First-principles data

crystal, space group, system, experimental value, method, result
In4P2AsSb, P-4m2, "biaxially strained by +1.5% in the (001) plane, cell otherwise fixed", -, DFT-PBEsol, mean distance to the nearest neighbour 2.637 Å; shortest distance from As to its first shell of neighbours 2.660 Å; longest distance from As to its first shell of neighbours 2.660 Å
rutile germanium(IV) oxide, P4_2/mnm, "biaxially strained by +2% in the (100) plane, cell otherwise fixed", -, DFT-PBE, mean distance to the nearest neighbour 1.926 Å; shortest distance from O to its first shell of neighbours 1.926 Å; longest distance from O to its first shell of neighbours 1.975 Å
WS2 (tungsten(IV) sulfide), -, "2D sheet, biaxial strain ε_∥ = +2%", -, DFT-PBEsol, mean distance to the nearest neighbour 2.413 Å; height between the outermost atoms 3.092 Å; shortest distance from S to its first shell of neighbours 2.413 Å; longest distance from S to its first shell of neighbours 2.413 Å
In3AlAs4, P-43m, "+4.5% shear, axes [110] and [001]", -, DFT-PBE, mean distance to the nearest neighbour 2.558 Å; shortest distance from Al to its first shell of neighbours 2.489 Å; longest distance from Al to its first shell of neighbours 2.535 Å
TiTaCu6, Pmm2, +3.6% shear strain between [100] and [001], -, DFT-r2SCAN, mean distance to the nearest neighbour 2.525 Å; shortest distance from Ti to its first shell of neighbours 2.565 Å; longest distance from Ti to its first shell of neighbours 2.753 Å
HfCs2S3, P2_1/m, "under uniaxial strain of -2.25% in the [001] direction, other dimensions fixed", -, DFT-PBEsol, mean distance to the nearest neighbour 2.746 Å; shortest distance from Hf to its first shell of neighbours 2.383 Å; longest distance from Hf to its first shell of neighbours 2.687 Å
Pt3Ni3Zr4Hf2Ge6, P-4m2, "+1.5% shear, axes [100] and [001]", -, DFT-PBEsol, mean distance to the nearest neighbour 2.565 Å; shortest distance from Pt to its first shell of neighbours 2.601 Å; longest distance from Pt to its first shell of neighbours 2.654 Å
NbTaO5, Cm, "+2.25% shear, axes [100] and [010]", -, DFT-r2SCAN, mean distance to the nearest neighbour 1.875 Å; shortest distance from Ta to its first shell of neighbours 1.844 Å; longest distance from Ta to its first shell of neighbours 2.175 Å
Cu4KSe3, P4/mmm, in the unit cell of KCu4S3, -, DFT-PBEsol, mean distance to the nearest neighbour 2.477 Å; mean distance from the Se site to its first shell of neighbours 2.409 Å
hexagonal cadmium monosulfide, -, "biaxially strained by +1.5% in the (0001) plane, cell otherwise fixed", -, DFT-PBE, mean distance to the nearest neighbour 2.597 Å; shortest distance from S to its first shell of neighbours 2.597 Å; longest distance from S to its first shell of neighbours 2.597 Å
Ni (nickel), Fm-3m, -, "a = 3.524 Å (fcc, 298 K)", DFT-PBEsol, mean distance to the nearest neighbour 2.451 Å; lattice constant a 3.467 Å; mean distance from the Ni site to its 12 nearest neighbours 2.451 Å
SnSe2 (stannic selenide), -, "2D sheet, in the unit cell of PtSe2", -, DFT-PBEsol, mean distance to the nearest neighbour 2.683 Å; height between the outermost atoms 3.245 Å; mean distance from the Sn site to its 6 nearest neighbours 2.683 Å
ZrSn2Te6, -, sheet, -, DFT (LDA), mean distance to the nearest neighbour 2.875 Å; height between the outermost atoms 3.591 Å; lattice constant a 3.791 Å; lattice constant b 21.67 Å; mean distance from the Te site to its 3 nearest neighbours 2.898 Å
Zn2Co2Ru2SiGe, P-4m2, "+4.5% shear, axes [100] and [001]", -, DFT-PBEsol, mean distance to the nearest neighbour 2.431 Å; shortest distance from Co to its first shell of neighbours 2.394 Å; longest distance from Co to its first shell of neighbours 2.955 Å
GdBi, Fm-3m, "+1.6% biaxial strain in the (111) plane, other dimensions held", -, DFT-PBEsol, mean distance to the nearest neighbour 3.181 Å; shortest distance from Bi to its first shell of neighbours 3.181 Å; longest distance from Bi to its first shell of neighbours 3.181 Å
MoVNbSc, Pm, "under uniaxial strain of +2.25% in the [100] direction, other dimensions fixed", -, DFT-PBE, mean distance to the nearest neighbour 2.714 Å; shortest distance from Sc to its first shell of neighbours 2.804 Å; longest distance from Sc to its first shell of neighbours 3.550 Å
alpha-PbO2-type titanium(IV) oxide, -, "under uniaxial strain of +1% in the [001] direction, other dimensions fixed", -, DFT (LDA), mean distance to the nearest neighbour 1.869 Å; shortest distance from O to its first shell of neighbours 1.869 Å; longest distance from O to its first shell of neighbours 2.057 Å
Pd3As, I-4, "biaxially strained by +2% in the (001) plane, cell otherwise fixed", -, DFT-r2SCAN, mean distance to the nearest neighbour 2.521 Å; shortest distance from As to its first shell of neighbours 2.500 Å; longest distance from As to its first shell of neighbours 2.763 Å
Sn2CuIn, P-6m2, in the unit cell of AuCuSn2, -, DFT-PBE, mean distance to the nearest neighbour 2.635 Å; mean distance from the In site to its 8 nearest neighbours 2.928 Å
TaZrLaO6, P312, in the unit cell of LaTiTaO6, -, DFT-PBE, mean distance to the nearest neighbour 2.039 Å; mean distance from the Zr site to its 6 nearest neighbours 2.068 Å
GeSc2Te4, -, 2D sheet, -, DFT-PBEsol, mean distance to the nearest neighbour 2.862 Å; height between the outermost atoms 10.28 Å; lattice constant a 4.102 Å; mean distance from the Sc site to its 6 nearest neighbours 2.922 Å
MoTiN2, P6_3/mmc, "biaxially strained by -3% in the (0001) plane, cell otherwise fixed", -, DFT-PBE, mean distance to the nearest neighbour 2.115 Å; shortest distance from N to its first shell of neighbours 2.103 Å; longest distance from N to its first shell of neighbours 2.149 Å
WMo3Se3Te5, P3m1, +2.25% shear strain between [1-100] and [0001], -, rev-vdW-DF2, mean distance to the nearest neighbour 2.654 Å; shortest distance from Te to its first shell of neighbours 2.712 Å; longest distance from Te to its first shell of neighbours 2.725 Å
GeSc2SeTe3, -, "sheet, +1% biaxial strain in its plane", -, rev-vdW-DF2, mean distance to the nearest neighbour 2.794 Å; height between the outermost atoms 10.89 Å; shortest distance from Te to its first shell of neighbours 2.789 Å; longest distance from Te to its first shell of neighbours 3.036 Å